Simulation summary

Compound & Space group & Case & Functional & Result \\
\hline
ScGa2Al2 & I4/mmm & on the lattice of YbGa2Al2 & HSE & density of states within about 0.2 eV of the Fermi level 0.427 states/eV per atom \\
Sr2HfIrO6 & C2/m & - & PBEsol+SOC & density of states within about 0.2 eV of the Fermi level 0.380 states/eV per atom; largest spin moment on one atom 0.021 μB \\
TiAl$_{5}$TaCr$_{2}$ & #8 & - & AM05 & density of states within about 0.2 eV of the Fermi level 0.611 states/eV per atom \\
MnRu$_{2}$In$_{3}$ & #123 & - & HSE & density of states within about 0.2 eV of the Fermi level 0.333 states/eV per atom; spin polarisation near the Fermi level -25.89 %; largest spin moment on one atom 4.007 μB \\